Calculated properties

PBEsol predicts that AgInTe2 (space group R3m) (remark: doubtful) has a Fermi velocity averaged over the Fermi surface of 3.252 10⁵ m/s.
RPBE gives the (11-20) surface of WC-type NbN (14.8-Å-thick slab) (remark: doubtful: it includes the strain energy of another functional's geometry) a surface energy of 2.64 J m-2.
LDA predicts that C at the N position (C(N)) (site 1 of 2) in BN (space group #187) (dopant: C, 4.17%) has a net spin magnetization integrated over the cell of 1 μ_B and a largest local spin magnetic moment μ_spin of 0.554 μ_B.
LDA gives P substituting for O (site 4 of 12) in WMo3O12 (space group Pm) (2.08% P) a net spin magnetization integrated over the cell of 1 μ_B and a largest local spin magnetic moment μ_spin of 0.500 μ_B.